Computed values

At the PBE level, Mn6RuPtN2 [P4/mmm] (-0.75% biaxial strain in the (001) plane) (remark: doubtful) shows a density of states within about 0.2 eV of the Fermi level of 0.764 states/eV per atom, a spin polarisation near the Fermi level of 29.94 % and a largest spin moment on one atom of 3.121 μB.